crystal; space group; theory; theoretical bandgap energy [eV]
CuZr4Se8; No. 216; DFT (r2SCAN); 0.0
Na4BaTi2Si10B2O30; No. 2; DFT (r2SCAN); 4.0
Hf4CoBi2; No. 140; DFT (r2SCAN); 0.0
Hf2Si (dihafnium silicide); No. 194; DFT (r2SCAN); 0.0
Ba3Sr4O7; No. 71; G0W0 with spin-orbit coupling; 4.5
Y8NbV7O32; No. 82; B3LYP; 4.7
UPt2Ga; No. 62; DFT (r2SCAN); 0.0
SrNb2O4; No. 57; G0W0 with spin-orbit coupling; 1.9